- rhombohedral Sr₃La₃MgTe₈ (R-3m): r2SCAN+rVV10 average Bader volume per Sr atom 20.5 Å³, average Bader volume per La atom 24.1 Å³, average Bader volume per Mg atom 7.4 Å³, average Bader volume per Te atom 50.7 Å³
- monoclinic C₄H₇CuNO₅ (P2₁/c): r2SCAN+rVV10 total magnetic moment per atom 0.06 μ_B/atom
- tetragonal ZnBr₂ (I4₁/acd): r2SCAN+rVV10 mean Bader effective charge QB of Zn 1.02 e, mean Bader effective charge QB of Br -0.51 e
- orthorhombic CaFe₆Ge₆ (Immm): r2SCAN meta-GGA total magnetic moment per atom 0.00 μ_B/atom
- orthorhombic VRuP₂ (Pmc2₁): r2SCAN meta-GGA Fermi-level density of states 0.44 per eV per atom
- tetragonal Zr₂Mn₂Ge₂C (I4/mmm): r2SCAN meta-GGA C11 233 GPa, C12 79.2 GPa, C13 38.0 GPa, C33 278 GPa, C44 57.0 GPa, C66 109 GPa
- monoclinic Li₄CoSnO₆ (C2): HSE06 hybrid DFT theoretical smallest direct band-gap energy Eg,dir 3.30 eV, theoretical band gap in the presence of spin-orbit coupling 3.14 eV
- orthorhombic BaMgH₃F (Cmcm): HSE06 hybrid DFT theoretical energy band gap 2.70 eV